DFT results

Task: estimate the DFT (r2SCAN) result for Li₂GeF₆ (P321, trigonal) (remark: signs depend on the cell's orientation).
Answer: Pockels coefficient r11 0.10 pm/V and Pockels coefficient r41 -0.08 pm/V

Task: estimate the DFT (r2SCAN) result for DyTiO₃Cl (C2/m, monoclinic).
Answer: phonon free energy F_ph(50 K) 60 meV/atom, phonon free energy F_ph(100 K) 58 meV/atom, phonon free energy F_ph(200 K) 47 meV/atom, phonon free energy F_ph(298 K) 28 meV/atom, phonon free energy F_ph(600 K) -68 meV/atom and phonon free energy F_ph(1000 K) -250 meV/atom

Q: What does DFT (r2SCAN) give for alpha-Sm₂S₃ (Pnma, orthorhombic) (at 300 K)?
A: The single-grain lattice thermal conductivity κ_l (a axis, 100 nm grain) is 1.7 W/m·K, the κ_L ∥ b (within one 100 nm grain) is 2.9 W/m·K and the intragranular κ_lat along the c axis (grain size 100 nm) is 1.3 W/m·K.

Task: estimate the r2SCAN+U result for Ca2MnSbO6 (P-1).
Answer: max. phonon frequency 742 1/cm, zone-center wavenumber ν_LO of the highest longitudinal mode 735 1/cm, arithmetic mean of the phonon frequencies 348 1/cm, T_D derived from the average phonon frequency 667 K, maximum phonon gap 16 1/cm and ZPE 64.7 meV/atom

Q: What does r2SCAN + SOC give for electrons in InOBr (Pmmn, orthorhombic)?
A: The Seebeck coefficient (1e+18 cm⁻³ doping, 300 K) is -334 μV K⁻¹, the Seebeck coefficient (1e+19 cm⁻³ doping, 300 K) is -152 μV K⁻¹ and the Seebeck coefficient (1e+20 cm⁻³ doping, 300 K) is -42 μV K⁻¹.

Q: What does r2SCAN + SOC give for KMo₃S₃ (P6₃/m, hexagonal) (remark: The undoped crystal's own electrons and holes change the coefficient by 10 μV/K or more up to 10²⁰ per cm³ at 300 K, up to 10²⁰ at 600 K and up to 10²⁰ at 900 K, and the second set's often at heavier doping and lower temperature too. Those values, of which some even have their sign reversed, hang on the overlap, and on giving electrons and holes the same relaxation time. r2SCAN can close a real gap. HSE06 gives these bands no gap)?
A: The n_i at room temperature is 4.3e+19 cm^-3, the n_i at 600 K is 6.6e+19 cm^-3 and the n_i at 900 K is 9.6e+19 cm^-3.

Task: estimate the DFT (r2SCAN) result for La₂GeWO₈ (I4̄, tetragonal).
Answer: highest linear electro-optical (Pockels) coefficient 4.66 pm/V, max. electro-optic FOM (n³r) 39.4 pm/V and largest electro-optic n³r normalised to the permittivity along the field 2.39 pm/V

Q: What does HSE06 + SOC give for holes in Ca₂TiO₄ (Fddd, orthorhombic)?
A: The Seebeck coefficient (1e+18 cm⁻³ doping, 300 K) is 714 μV K⁻¹, the Seebeck coefficient (1e+19 cm⁻³ doping, 300 K) is 516 μV K⁻¹, the Seebeck coefficient (1e+20 cm⁻³ doping, 300 K) is 322 μV K⁻¹ and the Seebeck coefficient (1e+21 cm⁻³ doping, 300 K) is 148 μV K⁻¹.